First-principles data

θ-Al2O3 (C2/m), Mg_Al–Hf_Al complex, -1 charge state, spin-1/2, at Al sites with 6 and 6 O neighbors at average distances of 1.93 and 1.93 Å respectively, near-C1 symmetry | DD-PBE0 on HSE06 geometries | total spin population on the Al atoms 0.22 electrons | total spin population on the Hf atoms 0.43 electrons | total spin population on the Mg atoms 0.00 electrons | total spin population on the O atoms 0.35 electrons